Calculated properties

Compound & Space group & System & Theory & Remark & Result \\
\hline
a-GaZnO (Ga:Zn = 1:1) & - & Ga atom (bonded to 4 O; 1.73 Å from the defect) at an O vacancy (charge +2; the missing O was bonded to 2 Ga and 1 Zn; nearest metals Ga at 1.7 Å, Ga at 2.0 Å, Zn at 2.3 Å, Ga at 2.6 Å and Ga at 2.7 Å) & r2SCAN & such values missed their lab check; a learned potential made the glass & ⁷¹Ga NMR quadrupolar coupling parameter C_Q 16.4 MHz; electric field gradient asymmetry parameter 0.83 \\
GaN (gallium(III) nitride) & - & complex of a cadmium-on-gallium substitution and a cadmium-on-gallium substitution, energetically preferred configuration in each charge state & DD-r²SCAN & not checked against measurements & lowest principal elastic dipole moment at charge 0 (positive sign: defect expands the lattice) 19.5 eV; intermediate eigenvalue of the elastic dipole tensor in charge state 0 (positive for lattice expansion) 19.9 eV; highest principal component of the elastic dipole tensor, P_max (charge state 0, positive for expansion of the host) 26.2 eV \\
gaseous WClBr4 & - & name: tetrabromochlorotungsten & binary-encounter-Bethe (BEB) theory on G0W0 levels//ωB97X-D3(BJ) & not checked against measurements & k_ion (Maxwellian electrons, kBT = 2 eV) 9.2e-16 m³/s; k_ion (Maxwellian electrons, kBT = 3 eV) 7.3e-15 m³/s; k_ion (Maxwellian electrons, kBT = 5 eV) 4.4e-14 m³/s; k_ion (Maxwellian electrons, kBT = 10 eV) 2.1e-13 m³/s \\
fluorinated monoclinic HfO2(-111) surface at a F coverage of 18.3 nm⁻² & - & ligand transfer F* + AlCl2(CH3) → Cl* + AlFCl(CH3), which hands Cl to a top Hf atom (originally bonded to 5 F and 3 O), surface area of 1.31 nm² per cell & r²SCAN+rVV10 & other bonds change too; the starting site has a lower form; the surface is metastable, as it has a lower form & length of the newly formed Cl-Hf bond in the product 2.63 Å \\
4H-SiC & P63mc & F on C's site next to Sc on Si's site, 4H polytype, charge -1, spin 1/2, on the hexagonal site of Si and the quasi-cubic site of C, about Cs symmetry, nucleus: Si with 3 C at 1.87 to 1.94 Å, 2.84 Å from the atom with the most spin, mean of 2 alike & PBEsol on HSE06 geometries & the isotropic part lacks core polarization & isotropic hyperfine constant a(²⁹Si) -206 MHz; ²⁹Si anisotropic hyperfine parameter b (with A∥ = a + 2b) -22.1 MHz \\
gaseous HfH(NMe2)2 & - & name: bis(dimethylamido)hydridohafnium & G0W0@ωB97X-D3(BJ)//ωB97X-D3(BJ) & not checked against measurements & binding energy of occupied level 13 counted down from the HOMO, degenerate levels counted once 20.0 eV; binding energy of occupied level 14 counted down from the HOMO, degenerate levels counted once 23.0 eV; binding energy of occupied level 15 counted down from the HOMO, degenerate levels counted once 27.2 eV; binding energy of occupied level 16 counted down from the HOMO, degenerate levels counted once 39.1 eV \\
prereaction adduct in the vapor-phase silylation ReCl5 + SiH2Cl2 → Re(SiHCl2)Cl4 + HCl & - & triplet electronic state & PW6B95-D3(BJ)//ωB97X-D3(BJ) (ωB97X-V for some structures) & not checked against measurements; strong spin-orbit coupling is left out & relative enthalpy ΔH at 298 K (isolated reactants taken as zero) -15.0 kJ mol⁻¹ \\
bare wurtzite ZnO(10-10) & - & S atom (in SH; bonded to H, and to 2 Zn of the surface) of reacted H2S (split into SH (on Zn) and H (on O)), coverage 0.75 per nm² & HSE06 ΔSCF on r²SCAN+rVV10 geometries & its lab check passed, but had no case like this; other products may be lower & S 2p3/2 BE (vs. E_vac of the adsorbate-free surface, one-point calibration to experiment) 167.63 eV \\
(0001)-oriented beta-Si3N4 with surface concentrations of 6.0 NH2/nm2 and 6.0 NH/nm2 & - & reaction N-AlMe(NH2)* + NH3 → N-Al(NH2)2* + CH4 (co-reactant's ligand exchange; following N-H* + AlMe3 → N-AlMe2* + CH4 and then N-AlMe2* + NH3 → N-AlMe(NH2)* + CH4; the grafted Al is bonded to one N and two NH2 of the surface), in-plane supercell area of 1.50 nm² & transition-state theory on rev-vdW-DF2//r²SCAN+rVV10 & r2SCAN+rVV10 missed its lab check on barriers & log10 of the rate constant (s⁻¹) for reaction from the adsorbed state at 300 °C -0.7; log10 of the rate constant (s⁻¹) for reaction from the adsorbed state at 400 °C 1.1 \\
glassy Zn2SiO4 & - & reaction Si-O + HCl → Si-Cl + H-O of one molecule with one Si-O bond, at a representative 1.63 Å Si–O bond, with the attacked Si coordinated by 4 O, and the leaving O by 1 Si and 2 Zn at 122° and 129° to that bond & rev-vdW-DF2 on r²SCAN+rVV10 geometries & the same calculation in r2SCAN+rVV10 missed its lab check on reaction energies; a learned potential made the glass; other bonds change too; the search is unsure in glasses with a metal; the molecule falls apart with no barrier & energy of reaction from the separated gas molecule and glass, negative when energetically favored 1.60 eV \\
AlN (aluminium nitride) & - & complex of a vacancy on the nitrogen sublattice and a boron-on-aluminum substitution, charge +2, spin 1/2, about Cs symmetry, nucleus: Al with 4 N at 1.88 to 1.98 Å, 3.09 Å from the atom with the most spin & r²SCAN on HSE06 geometries & - & ²⁷Al CQ 4.31 MHz; spin-up minus spin-down electron count in the atom's Voronoi cell 0.004 electrons \\
short-circuited TiN(111)/Al0.86B0.14N(0001)/TiN(111) capacitor with a wurtzite film and Ti-terminated electrodes & - & N = 8 cation planes, ordered alloy, minority cation in zigzag chains, rock-salt TiN strained to the film, single domain, planes counted from the interface the polarization is directed away from & r²SCAN+rVV10 & not checked against measurements; an interface reacted & layer-resolved density of states at EF for cation layer 1 0.017 per eV per cation; layer-resolved density of states at EF for cation layer 2 0.0015 per eV per cation; layer-resolved density of states at EF for cation layer 3 0.00014 per eV per cation; layer-resolved density of states at EF for cation layer 4 2.3e-05 per eV per cation; layer-resolved density of states at EF for cation layer 5 3.9e-05 per eV per cation; layer-resolved density of states at EF for cation layer 6 0.00049 per eV per cation \\